DFT results

At the PBEsol level, orthorhombic NbFeIrNi [Pmmm] (biaxial ε<sub>∥</sub> = -4.5%, (001) plane) shows an orbital part of the moment on the most strongly magnetic element of 0.057 μB, a strain energy of 68.83 meV atom⁻¹ and an average in-plane stress (tensile positive) of -19.61 GPa.
At the r²SCAN level, rhombohedral Sc<sub>2</sub>FeCo<sub>3</sub> [R-3m] (biaxial ε<sub>∥</sub> = +1.6%, (0001) plane) (remark: doubtful) shows an orbital part of the moment on the most strongly magnetic element of 0.037 μB, a strain energy of 5.045 meV atom⁻¹ and an average in-plane stress (tensile positive) of 3.715 GPa.
At the LDA level, tetragonal ZrCrIr<sub>6</sub> [P4/mmm] shows an orbital part of the moment on the most strongly magnetic element of 0.007 μB, a Poisson's ratio (Voigt–Reuss–Hill average) of 0.252, a polycrystalline longitudinal sound velocity of 5.639 km/s, a transverse acoustic velocity v<sub>T</sub> in polycrystalline form of 3.245 km/s and a Debye temperature from elastic wave velocities of 444.0 K.
According to PBEsol, cubic Mn<sub>3</sub>Sn [Fm-3m] (-4.5% strain along the [001] axis, no transverse cell relaxation) (remark: not the ground state; doubtful) has an orbital part of the moment on the most strongly magnetic element of 0.021 μB, a strain energy of -120.4 meV atom⁻¹ and a uniaxial normal stress (compression negative) of -2.922 GPa.
At the LDA level, tetragonal Ni<sub>2</sub>MnGa [I4/mmm] shows an orbital part of the moment on the most strongly magnetic element of 0.040 μB.
At the PBEsol level, rhombohedral FePd<sub>2</sub>Au [R-3m] shows an orbital part of the moment on the most strongly magnetic element of 0.080 μB.
At the PBEsol level, trigonal Fe<sub>2</sub>Al<sub>3</sub> [P-3m1] (remark: not the ground state) shows an orbital part of the moment on the most strongly magnetic element of 0.073 μB, a Poisson's ratio (Voigt–Reuss–Hill average) of 0.291, a polycrystalline longitudinal sound velocity of 6.600 km/s, a transverse acoustic velocity v<sub>T</sub> in polycrystalline form of 3.583 km/s and a Debye temperature from elastic wave velocities of 492.9 K.
At the PBEsol level, cubic TiOsFeAl [F-43m] shows an orbital part of the moment on the most strongly magnetic element of 0.076 μB.
According to PBEsol, tetragonal Mn<sub>2</sub>AlGa [P4/mmm] has an orbital part of the moment on the most strongly magnetic element of 0.025 μB.
According to LDA, orthorhombic Co<sub>2</sub>PtPd [Pmmm] has an orbital part of the moment on the most strongly magnetic element of 0.087 μB.
At the LDA level, tetragonal MnFeNi<sub>4</sub>Ga<sub>2</sub> [P4/mmm] shows an orbital part of the moment on the most strongly magnetic element of 0.029 μB, a Poisson's ratio (Voigt–Reuss–Hill average) of 0.337, a polycrystalline longitudinal sound velocity of 5.833 km/s, a transverse acoustic velocity v<sub>T</sub> in polycrystalline form of 2.892 km/s and a Debye temperature from elastic wave velocities of 434.3 K.
At the PBEsol level, B2 MnPd [Pm-3m] (+2.4% biaxial strain in the (001) plane) (remark: not the ground state) shows an orbital part of the moment on the most strongly magnetic element of 0.006 μB and an average in-plane stress (tensile positive) of 1.165 GPa.
At the r²SCAN level, CrVNbN3 [I4mm] (remark: doubtful) shows an orbital part of the moment on the most strongly magnetic element of -0.022 μB.
At the LDA level, B2 CoFe [Pm-3m] (+3% biaxial strain in the (110) plane) shows an orbital part of the moment on the most strongly magnetic element of 0.054 μB, a strain energy of 23.76 meV atom⁻¹ and an average in-plane stress (tensile positive) of 11.26 GPa.
At the r²SCAN level, tetragonal Y<sub>2</sub>Co<sub>5</sub>P<sub>2</sub> [P4/mmm] (remark: doubtful) shows an orbital part of the moment on the most strongly magnetic element of 0.018 μB.
At the PBEsol level, trigonal Ni<sub>2</sub>Cu [P-3m1] (biaxial ε<sub>∥</sub> = +0.75%, (0001) plane) shows an orbital part of the moment on the most strongly magnetic element of 0.039 μB, a strain energy of 1.580 meV atom⁻¹ and an average in-plane stress (tensile positive) of 3.045 GPa.
According to rVV10, tetragonal NbNi<sub>2</sub>Fe [P4/mmm] has an orbital part of the moment on the most strongly magnetic element of 0.057 μB.
According to r²SCAN, tetragonal CsCo<sub>2</sub>Se<sub>2</sub> [I4/mmm] (remark: doubtful) has an orbital part of the moment on the most strongly magnetic element of 0.099 μB.
At the LDA level, tetragonal CrFe<sub>2</sub>Ni<sub>9</sub> [P4/mmm] shows an orbital part of the moment on the most strongly magnetic element of 0.063 μB, a Poisson's ratio (Voigt–Reuss–Hill average) of 0.295, a polycrystalline longitudinal sound velocity of 6.650 km/s, a transverse acoustic velocity v<sub>T</sub> in polycrystalline form of 3.583 km/s and a Debye temperature from elastic wave velocities of 548.1 K.
At the r²SCAN level, hexagonal CrIr<sub>3</sub> [P6<sub>3</sub>/mmc] (uniaxially strained by +0.75% along [0001]) (remark: doubtful) shows an orbital part of the moment on the most strongly magnetic element of 0.071 μB, a strain energy of 1.303 meV atom⁻¹ and a uniaxial normal stress (compression negative) of 3.862 GPa.
According to PBEsol, tetragonal VMnAl<sub>2</sub> [P4/mmm] (biaxial ε<sub>∥</sub> = -1.5%, (001) plane) has an orbital part of the moment on the most strongly magnetic element of 0.021 μB, a strain energy of 1.525 meV atom⁻¹ and an average in-plane stress (tensile positive) of -1.806 GPa.
According to r²SCAN, tetragonal CaCrRh<sub>2</sub> [P4/mmm] (remark: doubtful) has an orbital part of the moment on the most strongly magnetic element of 0.012 μB.
At the LDA level, orthorhombic CrFeIr<sub>2</sub> [Pmmm] (under biaxial strain of +3% in the (001) plane, other dimensions fixed) shows an orbital part of the moment on the most strongly magnetic element of 0.091 μB, a strain energy of 49.62 meV atom⁻¹ and an average in-plane stress (tensile positive) of 19.95 GPa.
According to PBEsol, cubic NbMnRuGa [F-43m] (biaxial ε<sub>∥</sub> = -3%, (001) plane) has an orbital part of the moment on the most strongly magnetic element of 0.036 μB, a strain energy of 23.91 meV atom⁻¹ and an average in-plane stress (tensile positive) of -9.152 GPa.